First-principles data

Task: estimate the DFT-PBEsol result for Nb8Rh (I4/mmm).
Answer: bulk modulus K 198 GPa

Q: What does PET-OMAD-S (machine-learned potential) give for LiSbS (P21/m)?
A: The bulk modulus K is 27 GPa.